Calculated properties

Formula; Space group; Case; Theory; Remark; Result; expt.
cubic perovskite SrVO₃; -; -; PBEsol; -; mean density of states in a window of roughly ±0.2 eV centred on E_F 0.319 states/eV per atom; -
NiAs-type niobium monosulfide; -; started as NiAs type; MS-PBEl; -; "mean density of states in a window of roughly ±0.2 eV centred on E_F 0.654 states/eV per atom; average Fermi velocity 5.521 10⁵ m/s"; -
PbZnSe₂; P4/mmm; -; PBEsol+D3(BJ); -; "mean density of states in a window of roughly ±0.2 eV centred on E_F 0.216 states/eV per atom; average Fermi velocity 7.010 10⁵ m/s"; -
Ba2CaReO6; I4/m; -; AM05; -; mean density of states in a window of roughly ±0.2 eV centred on E_F 0.434 states/eV per atom; -
Co₅CuGa₄; P4/mmm; -; GAM; -; "mean density of states in a window of roughly ±0.2 eV centred on E_F 0.740 states/eV per atom; spin polarisation of the electronic states near the Fermi level -54.78 %; largest local magnetic moment (spin contribution) 0.997 μB"; -
LuNi3Si2; P6/mmm; +1.5% biaxial strain in the (0001) plane; MGGAC; -; mean density of states in a window of roughly ±0.2 eV centred on E_F 0.587 states/eV per atom; -
LaPtPb₂Si; I4mm; +2.4% uniaxial strain along [110]; WC; -; mean density of states in a window of roughly ±0.2 eV centred on E_F 0.321 states/eV per atom; -
Pb₂SiC; R3m; at 1 GPa; HSE06; -; mean density of states in a window of roughly ±0.2 eV centred on E_F 0.232 states/eV per atom; -
nickel diselenide; R3̄m; -; r2SCAN-L; -; "mean density of states in a window of roughly ±0.2 eV centred on E_F 0.624 states/eV per atom; average Fermi velocity 3.505 10⁵ m/s"; -
CrMn2Pd; Fm-3m; -; r²SCAN; -; "mean density of states in a window of roughly ±0.2 eV centred on E_F 0.769 states/eV per atom; average Fermi velocity 2.537 10⁵ m/s; spin polarisation of the electronic states near the Fermi level -9.55 %; largest local magnetic moment (spin contribution) 4.048 μB"; -
Mn2CoGe; F-43m; at 4 GPa; mBEEF; doubtful: the run may have ended in a false, metastable or unconverged electronic or spin state; "mean density of states in a window of roughly ±0.2 eV centred on E_F 1.028 states/eV per atom; average Fermi velocity 2.629 10⁵ m/s; spin polarisation of the electronic states near the Fermi level -59.00 %; largest local magnetic moment (spin contribution) 3.377 μB"; -
HfZr₂Se₃Te₃; P3m1; -; r2SCAN+rVV10; -; mean density of states in a window of roughly ±0.2 eV centred on E_F 0.179 states/eV per atom; -
FeRh₇; I4/mmm; -; LDA; -; "mean density of states in a window of roughly ±0.2 eV centred on E_F 1.326 states/eV per atom; spin polarisation of the electronic states near the Fermi level 13.42 %; largest local magnetic moment (spin contribution) 2.672 μB"; -
Ga₂Al₂N₃P; Cm; +2% uniaxial strain along [001], other dimensions held; optB88-vdW; -; mean density of states in a window of roughly ±0.2 eV centred on E_F 0.039 states/eV per atom; -
Y₂Hf₂Co₃; R3̄m; -; LDA; -; mean density of states in a window of roughly ±0.2 eV centred on E_F 0.656 states/eV per atom; -
Lu₃Al₇; Cmmm; -; HSE06; -; mean density of states in a window of roughly ±0.2 eV centred on E_F 0.455 states/eV per atom; -
TaMoRu3Co3; P-4m2; +0.75% shear strain between [100] and [001]; r²SCAN; -; "mean density of states in a window of roughly ±0.2 eV centred on E_F 0.844 states/eV per atom; energy difference ΔE with respect to the unstrained lattice 0.441 meV per atom; τ_shear 1.435 GPa"; -
TcPt₃O₆; Cmmm; +1.5% biaxial strain in the (010) plane; vdW-DF3-opt1; -; "mean density of states in a window of roughly ±0.2 eV centred on E_F 0.437 states/eV per atom; energy difference ΔE with respect to the unstrained lattice 5.008 meV per atom; average in-plane stress (tensile positive) 5.115 GPa"; -
Au₅Zn₄Ge; P4/mmm; at 8 GPa; r²SCAN; -; mean density of states in a window of roughly ±0.2 eV centred on E_F 0.214 states/eV per atom; -
SrCa₂Ga₄; Immm; -; r2SCAN-L; -; mean density of states in a window of roughly ±0.2 eV centred on E_F 0.586 states/eV per atom; -
MnRh; Pm3̄m; -; PBEsol; -; "mean density of states in a window of roughly ±0.2 eV centred on E_F 0.779 states/eV per atom; average Fermi velocity 3.919 10⁵ m/s; spin polarisation of the electronic states near the Fermi level 76.59 %; largest local magnetic moment (spin contribution) 3.388 μB"; MnRh (tetragonal CuAu (L1_0) type, P4/mmm): ordered moment 2.3 μB (for Mn, 77 K, neutron diffraction)
Y2FeAu; P4/mmm; +1.5% biaxial strain in the (001) plane, other dimensions held; r²SCAN; -; "mean density of states in a window of roughly ±0.2 eV centred on E_F 0.944 states/eV per atom; average Fermi velocity 3.608 10⁵ m/s; spin polarisation of the electronic states near the Fermi level -29.47 %; largest local magnetic moment (spin contribution) 2.753 μB"; -
UPt; Cmcm; +2.4% biaxial strain in the (001) plane; LDA; -; "mean density of states in a window of roughly ±0.2 eV centred on E_F 2.517 states/eV per atom; average Fermi velocity 1.246 10⁵ m/s; spin polarisation of the electronic states near the Fermi level 11.64 %"; -
Pd₅Ag₂Te; I4mm; +2.4% uniaxial strain along [001]; HISS; -; "mean density of states in a window of roughly ±0.2 eV centred on E_F 0.227 states/eV per atom; energy difference ΔE with respect to the unstrained lattice 2.133 meV per atom; σ (uniaxial, tension positive) 1.376 GPa"; -
SbInPAs; R3m; -; r²SCAN; doubtful: the cells may differ in a second way, such as a distortion that only some of them made, so their differences needn't come from the stated change; mean density of states in a window of roughly ±0.2 eV centred on E_F 0.129 states/eV per atom; -
HfAu₄; I4/m; on the lattice of TiAu4; r2SCAN+SOC; -; mean density of states in a window of roughly ±0.2 eV centred on E_F 0.235 states/eV per atom; -
ordered Sn₀.₅Ge₀.₅; Amm2; -1.5% uniaxial strain along [100]; LDA; -; "mean density of states in a window of roughly ±0.2 eV centred on E_F 0.378 states/eV per atom; σ (uniaxial, tension positive) -1.545 GPa"; -
AuSi4As2; C2/m; on the lattice of AuSi4P2; HSE06; -; mean density of states in a window of roughly ±0.2 eV centred on E_F 0.224 states/eV per atom; -
Na₂Hg₂CaBi₂; R3̄m; -1% biaxial strain in the (0001) plane; r²SCAN; -; "mean density of states in a window of roughly ±0.2 eV centred on E_F 0.336 states/eV per atom; energy difference ΔE with respect to the unstrained lattice 1.243 meV per atom; average in-plane stress (tensile positive) -0.631 GPa"; -
Pt₇Cu; Fm3̄m; -; r²SCAN; -; mean density of states in a window of roughly ±0.2 eV centred on E_F 1.175 states/eV per atom; -
6R-TaSe2; R3m; +1% uniaxial strain along [11-20], other dimensions held; rev-vdW-DF2; -; mean density of states in a window of roughly ±0.2 eV centred on E_F 0.633 states/eV per atom; -
β-ZrSi; Cmcm; +2.25% uniaxial strain along [100]; SCAN; -; "mean density of states in a window of roughly ±0.2 eV centred on E_F 0.259 states/eV per atom; average Fermi velocity 4.844 10⁵ m/s"; -